formula, symmetry, system, theory, remark, result
YSbV₂O₈, "P2, #3", -, PBEsol, -, formation energy from the elements -2.42 eV per atom
BaZrAs₂O₈, "P3̄m1, #164", -, r2SCAN, -, volume 16.4 A^3/atom
Ba2CaSnSe4, P2/m, -, PBEsol, doubtful, directionally averaged hole effective mass (harmonic mean) 0.540 mₑ
Ca₃MgO₄, "Cmmm, #65", +1.6% uniaxial strain along [001], r2SCAN+D3(BJ), -, volume 12.6 A^3/atom